Calculations on the etch step (*N)3SiF + H2O(g) → (*N)2SiF(OH) + *NH (H2O breaking the Si-N back bond) on amorphous Si3N4 with 4.3 NH2 and 4.3 NH per nm² (site with one Si atom initially bonded to one F (1.59 Å) and three N (1.73, 1.76, 1.78 Å), 1.16 nm² surface cell) with rev-vdW-DF2//r2SCAN+rVV10 (remark: not checked against measurements; its edge-sharing tetrahedra may be unusually reactive; one patch of a glass that a learned potential made; one site of one small amorphous model; the surface is metastable, as it has a lower form) yield a reaction energy from the separated reactants to the product of -1.45 eV.
With r2SCAN+rVV10//rev-vdW-DF2, we obtain for the reaction CH3C(O)CHC(CH2)O* + O* → CH2C(O)CHC(CH2)O* + OH* on the Rh(211) surface (remark: not checked against measurements; the slab's lower magnetic state isn't used) a ΔE_rxn (species adsorbed separately) of -0.51 eV.